Calculated properties

Q: What does HSE06 give for CuGaAsBr (space group I2_12_12_1, orthorhombic)?
A: The calculated band-gap energy is 1.0 eV.

Q: What does PBE give for TiRu (space group Pm-3m, cubic) (on the lattice of HfRu)?
A: The calculated band-gap energy is 0.0 eV.
Experiment gives unstrained TiRu (B2, Pm-3m) a band gap of 0 eV (a metal, no gap).

Q: What does PBE give for Pd3Ge2 (space group P-6m2, hexagonal)?
A: The calculated band-gap energy is 0.0 eV.

Task: estimate the HSE06@PBE result for SbTaO4 (space group Cmmm, orthorhombic).
Answer: calculated band-gap energy 2.1 eV
In experiments on SbTaO4 (phase not stated), the band gap is 3.7 eV (powder).